Crystal, Space group, System, Theory, Remark, Magnitude of the Cl displacement from its lattice site for defect charge +3 [Å], Magnitude of the Cl displacement from its lattice site for defect charge +2 [Å]
B4C, Cm, "Cl-on-C substitution, lattice site of multiplicity 2 and Wyckoff letter a, bonded to 4 B, bond lengths averaging 1.56 Å", r²SCAN, this charge state isn't settled, 0.27, 0.27